r²SCAN gives WPt3 (I4/mmm) a lightness in the CIE L*a*b* color space of 81, an a* of -2, a CIELAB b* of -5 and a C* (CIELAB color) of 5.
r²SCAN gives Na2LiGaAs2 (Cmce) a G of 25.4 GPa, a Young's modulus of 62.0 GPa, a Poisson's ratio (μ) of 0.22, a crystal density of 3.67 g/cm³, a bulk modulus under hydrostatic loading of 37.1 GPa and a universal anisotropy index A^U of 0.33.
r²SCAN predicts that Ti2FeNiSb2 (R3m) has a ΔE_f of -0.57 eV/atom.
r²SCAN predicts that triclinic BaSrCeBiO₆ (#2) has a nearest-neighbour bond length d(Bi–O) of 2.12 Å, a nearest-neighbour bond length d(Ce–O) of 2.13 Å, a nearest-neighbour bond length d(Sr–O) of 2.50 Å and a nearest-neighbour bond length d(Ba–O) of 2.61 Å.